Crystal; Symmetry; Case; Theory; Remark; Result
amorphous In-Zn mixed oxide with a molar In-to-Zn ratio of 1:1; -; "Zn atom (neighbours O at 1.91, 1.94, 2.16 and 2.26 Å; nearest metal Zn at 2.87 Å; 1.75 Å from the defect) at an O vacancy (charge +2; the missing O was bonded to 3 In and 1 Zn; nearest metals Zn at 1.8 Å, In at 2.5 Å, In at 2.7 Å, In at 2.7 Å and Zn at 3.0 Å)"; HSE06 ΔSCF on r2SCAN geometries; "not checked against measurements; a learned potential made the glass; includes a lasting rearrangement of the glass; without the cell's charged background, about 0.2 eV higher per unit of positive charge"; core-electron binding energy shift ΔCEBE of Zn 2p from the Zn mean in the defect-free film 1.17 eV
rutile germanium oxide; P42/mnm, no. 136; defect pair of Al incorporated on the Ge sublattice and N incorporated on the O sublattice, charge +4, C1 symmetry, local vibrational mode: the 2nd highest of 4 found about its light atoms, an asymmetric O-N-O stretch; RPBE at r2SCAN's lattice; "its lab check passed, but had no case like this; the defect has a further local mode, which wasn't calculated; further local modes may be missing"; harmonic vibrational wavenumber 1127 cm^-1
amorphous Ga-Zn mixed oxide with a molar Ga-to-Zn ratio of 5:1; -; "O atom (bonded to 3 Ga; to 4 Ga without the defect; 2.88 Å from the defect) at an O vacancy with one H 3.9 Å away (charge -1; as H on metal; the missing O was bonded to 2 Ga and 2 Zn; the metals nearest to the vacant site are Ga at 1.4 Å, Ga at 1.7 Å, Ga at 2.1 Å, Ga at 3.0 Å and Ga at 3.6 Å)"; LAK on r2SCAN geometries; "such values missed their lab check; a learned potential made the glass; metals trap two of the electrons"; oxygen-17 quadrupolar coupling C_Q 4.38 MHz
otherwise clean silicon(111)-2×2 with adatoms; -; reaction I* + H* → HI(g) (recombinative desorption) at an adatom and the nearest rest atom (Ge-I and Ge-H), 1.54 nm² supercell; RPBE//r2SCAN+rVV10; not checked against measurements; reaction energy including product desorption 1.44 eV